Computed values

At the LDA level, trigonal VSnS₂Se₂ [P-3m1] (ε_biax = +1% in the (0001) plane) shows a calculated energy band gap of 0.00 eV. At the HSE06 level, monoclinic LaAs₂ [P2₁/c] shows a calculated energy band gap of 0.39 eV. At the LDA level, tetragonal TiMo₃ [P4/nmm] shows a calculated energy band gap of 0.00 eV. Measurements on unstrained MgTe (β, wurtzite, P63mc) find a band gap of 3.49 eV (direct). At the HSE06 level, wurtzite MgTe (ε_[11-20] = -1%, uniaxial) shows a calculated energy band gap of 3.29 eV. According to HSE06, LaY2NC2 [P-3m1] (-2% biaxial strain in the (0001) plane) has a calculated energy band gap of 0.00 eV. At the HSE06 level, In4Ga3Sb3As4 [R3m] shows a calculated energy band gap of 0.00 eV. At the HSE06 level, Rb2TlSbO4 [Imm2] (on the lattice of Rb2TlPO4) shows a calculated energy band gap of 4.04 eV. According to HSE06, hexagonal YAu₃B₂ [P6/mmm] (using the YIr₃B₂ cell parameters) has a calculated energy band gap of 0.00 eV. According to MGGAC, rhombohedral Cu₄Ni₂Sn₃Sb₃ [R32] (under biaxial strain of +3% in the (11-20) plane, other dimensions fixed) has a calculated energy band gap of 0.00 eV. At the BEEF-vdW level, orthorhombic Ba₄Pd₄Te₃Se [Imm2] (ε_biax = +2% in the (010) plane) shows a calculated energy band gap of 0.00 eV. According to vdW-DF-C09, rhombohedral ZnLaPtAu [R3m] has a calculated energy band gap of 0.00 eV. According to HSE06, rhombohedral Sc₃In₂Al₂N₇ [R-3m] (under biaxial strain of +2% in the (0001) plane, other dimensions fixed) has a calculated energy band gap of 1.79 eV. At the HSE06 level, hexagonal BaIn₂P₂ [P6₃/mmc] shows a calculated energy band gap of 0.74 eV. At the r2SCAN+rVV10 level, YAlO₃ perovskite (external pressure of 6 GPa) shows a calculated energy band gap of 6.28 eV. According to evGW@r2SCAN, monoclinic Zn₂Cd₂Se₃Te [Pm] has a calculated energy band gap of 1.44 eV. At the r2SCANh level, monoclinic AgNCO [P2₁/m] (ε_[100] = -4.5%, uniaxial) shows a calculated energy band gap of 4.14 eV. According to HSE06, triclinic KICl [P1] has a calculated energy band gap of 2.79 eV. According to PBEsol, Rb2AsF5 [I4mm] has a calculated energy band gap of 4.94 eV. According to HSE06, triclinic Zn₄Al₃GaAs₄O₄ [P1] has a calculated energy band gap of 1.36 eV. At the GAM level, orthorhombic Mo₃Al₅ [Cmmm] (using the Ta₃Al₅ cell parameters) shows a calculated energy band gap of 0.00 eV. At the r2SCAN level, rhombohedral BiAlF₆ [R-3] (external pressure of 4 GPa) shows a calculated energy band gap of 5.99 eV. According to HSE06, PbSiO4 [Cmmm] has a calculated energy band gap of 1.68 eV. According to rVV10, rhombohedral ScGaZnO₄ [R3m] has a calculated energy band gap of 2.06 eV. Measurements on unstrained HfSe2 (P-3m1) find a band gap of 1.1 eV. According to r2SCANh, 1T-HfSe2 [P-3m1] (+2.4% shear strain between [1-100] and [11-20]) has a calculated energy band gap of 1.19 eV. At the PBEsol level, orthorhombic ScGaN₂ [Pmn2₁] (using the ScInN₂ cell parameters) shows a calculated energy band gap of 1.95 eV. According to LDA, tetragonal InAsO₄ [I4₁/amd] has a calculated energy band gap of 1.98 eV. According to HSEsol+SOC, monoclinic PbZn₄Te₂Se₃ [Cm] (using the PbCd₄Te₂Se₃ cell parameters) has a calculated energy band gap of 1.69 eV. According to SOGGA11, orthorhombic NiGe [Pnma] (+3% uniaxial strain along [010]) has a calculated energy band gap of 0.00 eV. According to HSE06, trigonal ZrSiC₂ [P3m1] (external pressure of 7.5 GPa) has a calculated energy band gap of 1.37 eV. According to HSE06, rhombohedral BaPdHgIn [R3m] has a calculated energy band gap of 0.00 eV. According to HSE06, monoclinic Ba₂N₂Br [C2/c] (uniaxial strain ∥ [100]: -2.4%, transverse dimensions constant) has a calculated energy band gap of 0.00 eV. At the HISS level, rhombohedral Ga₃Al₂P₂Sb₃ [R3m] shows a calculated energy band gap of 1.05 eV.